| Crystal | Symmetry | System | Functional | Remark | Result |
|---|---|---|---|---|---|
| WMoZr2Ge4Si4 | C222 | - | PET-OMat-S (machine-learned potential) | - | shear modulus (Hill average) 102.7 GPa; Young's modulus (Hill average) 249.0 GPa; Poisson's ratio (Hill average) 0.212; longitudinal speed of sound in a polycrystal 6.104 km/s; transverse speed of sound in a polycrystal 3.688 km/s; elastic Debye temperature 483.1 K |
| SrBa2SiO5 | I4/mcm | - | r2SCAN+D3(BJ) | doubtful | hole mass (harmonic mean over directions) 1.164 m_e |
| Ru2Nb | P-6m2 | - | hybrid DFT (HSE06) | without LO-TO splitting | highest zone-center phonon 258 cm⁻¹ |
| NaGaGeO4 | I-4 | - | MACE-MPA-0 (machine-learned potential) | - | shear modulus (Hill average) 24.78 GPa; Young's modulus (Hill average) 63.33 GPa; elastic constant C11 88.78 GPa; elastic constant C12 26.90 GPa; elastic constant C13 37.85 GPa; elastic constant C33 53.28 GPa |
| In2Sc3Y2N7 | R3m | - | RS-DDH+SOC | - | calculated smallest direct gap 2.141 eV |
| TiSi3O8 | Cmmm | - | PET-OMAD-S (machine-learned potential) | - | volume 8.5 Å³ per atom |
| PdCo3Fe2 | P4mm | - | SevenNet-0 (machine-learned potential) | doubtful: it relaxed to a cell whose proportions differ from the given one's by over 8% | formation energy 0.07 eV per atom |
| AuBaGe | P63/mmc | - | DFT (PBEsol) | - | density of states within about 0.2 eV of the Fermi level 0.833 states/eV per atom; Drude plasma energy (mean over directions) 4.304 eV; Drude plasma energy (in the basal plane) 5.128 eV; Drude plasma energy (along c) 1.727 eV; resistivity times mean free path, ρλ (mean over directions) 15.18 10⁻¹⁶ Ω m²; resistivity times mean free path, ρλ (in the basal plane) 11.22 10⁻¹⁶ Ω m² |
| Lu3GeSe2 | Immm | with the lattice vectors of Sc3GeSe2 | PET-OMAD-S (machine-learned potential) | without LO-TO splitting | highest zone-center phonon 215 cm⁻¹ |
| Pb2HgI4 | C2/m | - | rev-vdW-DF2 | - | hole mass (harmonic mean over directions) 0.712 m_e; shear modulus (Hill average) 3.16 GPa; Young's modulus (Hill average) 8.06 GPa; Poisson's ratio (Hill average) 0.273; longitudinal speed of sound in a polycrystal 1.370 km/s |
| Heusler SnCo2Mn | - | under +2.25% shear between [110] and [001] | DFT (r2SCAN) | - | mean distance to the nearest neighbour 2.547 Å; shortest distance from Co to its first shell of neighbours 2.544 Å; longest distance from Co to its first shell of neighbours 2.611 Å |
| Sn2CdAs2 | R-3m | - | DFT (r2SCAN) | - | volume 24.7 Å³ per atom |
| Ge4Sn2SeTe5 | P3m1 | - | MACE-MPA-0 (machine-learned potential) | - | formation energy -0.19 eV per atom |
| VZrTa3N5 | P3m1 | - | MACE-MPA-0 (machine-learned potential) | - | lowest optical phonon at the zone centre (negative if imaginary) 45.33 cm⁻¹ |
| Mn2YGe2 | I4/mmm | - | hybrid DFT (HSE06) | - | lowest optical phonon at the zone centre (negative if imaginary) 120.2 cm⁻¹ |
| PtSnS2Se2 | P-6m2 | - | hybrid DFT (HSE06) | doubtful: it includes the strain energy of another functional's geometry | formation energy -0.04 eV per atom |